First-principles data

DFT (r2SCAN) run on Hf5Mn4In (space group P4/mmm, No. 123) finished: n(In 5p) per atom summed over filled states = 2.4, band center ε_5p − E_F of occupied In states = -3.15 eV
DFT (r2SCAN) run on VMoB3 (space group Cmcm, No. 63) finished: n(V 3d) per atom summed over filled states = 3.9, band center ε_3d − E_F of occupied V states = -2.75 eV, n(Mo 4d) per atom summed over filled states = 5.1, band center ε_4d − E_F of occupied Mo states = -4.52 eV, n(B 2p) per atom summed over filled states = 2.5, band center ε_2p − E_F of occupied B states = -6.04 eV
DFT (r2SCAN) run on YIrIn4 (space group Cmcm) finished: n(Y 4d) per atom summed over filled states = 2.0, band center ε_4d − E_F of occupied Y states = -2.34 eV, n(Ir 5d) per atom summed over filled states = 8.2, band center ε_5d − E_F of occupied Ir states = -2.56 eV, n(In 5s) per atom summed over filled states = 1.1, band center ε_5s − E_F of occupied In states = -5.83 eV
DFT (r2SCAN) run on TiPd14In (space group P4/mmm, No. 123) finished: n(In 5p) per atom summed over filled states = 2.0, band center ε_5p − E_F of occupied In states = -3.88 eV
DFT (r2SCAN) run on La3CuAl3Ge2 (space group P-62m, No. 189) finished: n(La 5d) per atom summed over filled states = 2.3, band center ε_5d − E_F of occupied La states = -2.26 eV, n(La 4f) per atom summed over filled states = 0.2, band center ε_4f − E_F of occupied La states = -1.63 eV, n(Cu 3d) per atom summed over filled states = 9.7, band center ε_3d − E_F of occupied Cu states = -3.44 eV
DFT (r2SCAN) run on Ni2Au8Zn (space group C2/m, No. 12) finished: n(Ni 3d) per atom summed over filled states = 9.0, band center ε_3d − E_F of occupied Ni states = -1.04 eV, n(Au 5d) per atom summed over filled states = 9.7, band center ε_5d − E_F of occupied Au states = -4.58 eV, n(Zn 3d) per atom summed over filled states = 10, band center ε_3d − E_F of occupied Zn states = -7.77 eV
r²SCAN+U run on KNp(AsO4)2 (space group C2/m) finished: n(As 4s) per atom summed over filled states = 0.5, occupied As 4s band center relative to the valence band maximum = -8.38 eV, n(As 4p) per atom summed over filled states = 1.2, occupied As 4p band center relative to the valence band maximum = -4.66 eV, n(O 2p) per atom summed over filled states = 4.8, occupied O 2p band center relative to the valence band maximum = -2.55 eV
DFT (r2SCAN) run on V2WCr (space group Fm-3m, No. 225) finished: n(V 3d) per atom summed over filled states = 3.9, band center ε_3d − E_F of occupied V states = -1.80 eV, n(W 5d) per atom summed over filled states = 5.1, band center ε_5d − E_F of occupied W states = -2.33 eV, n(Cr 3d) per atom summed over filled states = 5.1, band center ε_3d − E_F of occupied Cr states = -1.83 eV
DFT (r2SCAN) run on La3Mg2Au3Sn (space group Amm2, No. 38) finished: n(La 5d) per atom summed over filled states = 2.3, band center ε_5d − E_F of occupied La states = -2.20 eV, n(La 4f) per atom summed over filled states = 0.2, band center ε_4f − E_F of occupied La states = -1.78 eV, n(Au 5d) per atom summed over filled states = 9.6, band center ε_5d − E_F of occupied Au states = -5.03 eV
r²SCAN+rVV10 run on C4H13N3NiO6V2 (space group P-1, No. 2) finished: n(V 3d) per atom summed over filled states = 3.0, occupied V 3d band center relative to the valence band maximum = -4.71 eV, n(C 2p) per atom summed over filled states = 2.9, occupied C 2p band center relative to the valence band maximum = -5.93 eV, n(O 2p) per atom summed over filled states = 4.8, occupied O 2p band center relative to the valence band maximum = -3.84 eV
r²SCAN+U run on MnTi2SbO8 (space group Cmmm, No. 65) finished: n(Mn 3d) per atom summed over filled states = 4.8, occupied Mn 3d band center relative to the valence band maximum = -3.91 eV, n(Ti 3d) per atom summed over filled states = 1.9, occupied Ti 3d band center relative to the valence band maximum = -4.17 eV, n(Sb 5s) per atom summed over filled states = 0.7, occupied Sb 5s band center relative to the valence band maximum = -9.12 eV
r²SCAN+rVV10 run on Cs6Au3HBr2 (space group C2/m, No. 12) finished: n(Br 4p) per atom summed over filled states = 5.8, occupied Br 4p band center relative to the valence band maximum = -2.20 eV
r²SCAN+rVV10 run on KScSe2 (space group R-3m, No. 166) finished: n(K 3p) per atom summed over filled states = 6.0, occupied K 3p band center relative to the valence band maximum = -13.58 eV, n(Sc 3d) per atom summed over filled states = 1.6, n(Se 4p) per atom summed over filled states = 5.0, occupied Se 4p band center relative to the valence band maximum = -1.98 eV
r²SCAN+rVV10 run on C12H28N2O4Pd (space group P-1) finished: n(C 2p) per atom summed over filled states = 2.9, occupied C 2p band center relative to the valence band maximum = -4.87 eV, n(O 2p) per atom summed over filled states = 4.7, occupied O 2p band center relative to the valence band maximum = -3.38 eV
DFT (r2SCAN) run on Sc2Co5ZnB2 (space group P4/mbm) finished: n(B 2p) per atom summed over filled states = 2.8, band center ε_2p − E_F of occupied B states = -3.89 eV
DFT (r2SCAN) run on ErPdIn (space group P-62m, No. 189) finished: n(Er 5d) per atom summed over filled states = 2.0, band center ε_5d − E_F of occupied Er states = -2.36 eV, n(Pd 4d) per atom summed over filled states = 9.3, band center ε_4d − E_F of occupied Pd states = -3.41 eV, n(In 5s) per atom summed over filled states = 1.1, band center ε_5s − E_F of occupied In states = -5.89 eV